{"compound": "ordered Hf0.25Zr0.75P", "space_group": "P-3m1, #164", "system": "P-3m1 atomic arrangement with 5% mixed pairs", "method": "vdW-DF-C09", "remark": "doubtful: it includes the strain energy of another functional's geometry", "energy relative to the ordered P3m1 structure [meV atom⁻¹]": 1.246}
{"compound": "Al4In2YNd", "space_group": "P4/mmm, #123", "method": "GGA-PBEsol", "net spin moment [μB/atom]": 0.44}